First-principles data

cubic Ba4Mo6O19 [I23] / r2SCAN, quasi-harmonic to first order / mean linear thermal expansion coefficient at 300 K from r2SCAN: 5.7 ×10⁻⁶ K⁻¹ / mean linear CTE (300–1000 K, r2SCAN): 6.7 ×10⁻⁶ K⁻¹ / mode-averaged Grüneisen parameter at 300 K calculated with the r²SCAN functional: 0.89 / constant-volume thermal pressure coefficient at 300 K from the r2SCAN functional: 1.95 MPa/K
NiTa2O6 [P42/mnm], temperature: 300 / Boltzmann equation in r2SCAN+U (remark: without scattering by spins) / r2SCAN+U direction-averaged lattice thermal conductivity κL at 300 K: 6.50 W/m·K
wurtzite MgS / r2SCAN, of the electrons alone, at long wavelengths / birefringence: 0.023 / index of refraction: 1.939 [experiment: MgS (Fm-3m): refractive index 2.271 (at 589 nm, 298 K)]
tetragonal MgP8Si4Zn3 [P-4] / an optimally tuned hybrid (PBE-based) / tuned short-range exact-exchange admixture: 25.4 % / quadratic spread of the Wannier function used to tune the functional: 2.77 Å²